Computed values

## CuAg$_2$GeTe$_4$ (I$\bar{4}$)
r2SCAN+rVV10 results
modulus of the germanium nuclear quadrupole coupling e²Qq/h: 0.949 MHz
frequency of the uppermost Ge NQR line: 0.158 MHz
EFG V$_{zz}$ (Te): 42.8 ×10²¹ V/m²
EFG asymmetry (Te): 0.07

## InMg$_2$SrSi (I4mm)
r²SCAN results
modulus of the magnesium nuclear quadrupole coupling e²Qq/h: 3.18 MHz
frequency of the uppermost Mg NQR line: 0.843 MHz
EFG V$_{zz}$ (In): -1.96 ×10²¹ V/m²
EFG asymmetry (In): 0.00
modulus of the indium nuclear quadrupole coupling e²Qq/h: 36.5 MHz
frequency of the uppermost In NQR line: 6.08 MHz

## trimanganese dinitride (R$\bar{3}$c)
r²SCAN results
modulus of the nitrogen nuclear quadrupole coupling e²Qq/h: 0.274 MHz
frequency of the uppermost N NQR line: 0.234 MHz

## C$_{10}$H$_9$BrClNO$_2$ (P2$_1$)
r2SCAN+rVV10 results
modulus of the bromine nuclear quadrupole coupling e²Qq/h: 553 MHz
frequency of the uppermost Br NQR line: 278 MHz
EFG V$_{zz}$ (Cl): 34.6 ×10²¹ V/m²
EFG asymmetry (Cl): 0.01
modulus of the chlorine nuclear quadrupole coupling e²Qq/h: 68.3 MHz
frequency of the uppermost Cl NQR line: 34.2 MHz

## CoNiGa3 (P2/m)
r²SCAN results
modulus of the nickel nuclear quadrupole coupling e²Qq/h: 8.37 MHz
frequency of the uppermost Ni NQR line: 4.28 MHz

## CoVTi$_2$ (P4/mmm)
r²SCAN results
modulus of the vanadium nuclear quadrupole coupling e²Qq/h: 4.48 MHz
frequency of the uppermost V NQR line: 0.960 MHz
EFG V$_{zz}$ (Co): -2.97 ×10²¹ V/m²
EFG asymmetry (Co): 0.00
modulus of the cobalt nuclear quadrupole coupling e²Qq/h: 30.1 MHz
frequency of the uppermost Co NQR line: 6.46 MHz

## Pd$_8$GeSb$_2$ (Immm)
r²SCAN results
modulus of the antimony nuclear quadrupole coupling e²Qq/h: 64.5 MHz
frequency of the uppermost Sb NQR line: 17.6 MHz

## Pd2InS3 (P-3m1)
r²SCAN results
modulus of the sulfur nuclear quadrupole coupling e²Qq/h: 4.51 MHz
frequency of the uppermost S NQR line: 2.55 MHz